- erbium nickelate (P2_1/c, monoclinic): Boltzmann equation in r²SCAN+U (remark: without scattering by spins) lattice thermal conductivity in its worst direction at 300 K by the Boltzmann equation in r2SCAN+U 6.21 W/(m K), mean lattice thermal conductivity at 300 K by the Boltzmann equation in r2SCAN+U 6.82 W/(m K)
- NiGaAlO4 (P4122): Boltzmann equation in r²SCAN+U+rVV10 (remark: without scattering by spins) lattice thermal conductivity in its worst direction at 300 K by the Boltzmann equation in r2SCAN+U 40.02 W/(m K), ratio of the best direction's lattice thermal conductivity to the worst's at 300 K by the Boltzmann equation in r2SCAN+U 1.04, mean lattice thermal conductivity in r2SCAN+U with dispersion forces at 300 K 40.6 W/(m K)